DFT results

Task: estimate the r2SCAN result for Nd$_{3}$Mn$_{4}$Sn$_{4}$ in Immm, orthorhombic.
Answer: net moment without 4f moments 0.00 μB per formula unit

Q: What does r2SCAN give for Ba$_{2}$SmOsO$_{6}$ in Fm$\bar{3}$m, cubic?
A: The net moment without 4f moments is 0.00 μB per formula unit.

Q: What does r2SCAN+U give for DyMn2O5 in Pbam?
A: The net moment without 4f moments is 0.00 μB per formula unit.

Task: estimate the r2SCAN result for NdCrB4 in Pbam.
Answer: net moment without 4f moments 0.00 μB per formula unit

Task: estimate the r2SCAN result for TmCoGe in Pnma, orthorhombic.
Answer: net moment without 4f moments 0.00 μB per formula unit

Task: estimate the r2SCAN result for Pr$_{6}$Fe$_{13}$Hg in I4/mcm, tetragonal.
Answer: net moment without 4f moments 30.62 μB per formula unit, magnetisation without 4f moments 0.91 T and spin polarisation at Fermi level percent without 4f moments -42

Task: estimate the r2SCAN result for filled skutterudite PrFe$_{4}$Sb$_{12}$.
Answer: net moment without 4f moments 0.00 μB per formula unit

Q: What does r2SCAN give for HoMn$_{6}$Ge$_{6}$ in P6/mmm, hexagonal?
A: The net moment without 4f moments is 0.00 μB per formula unit.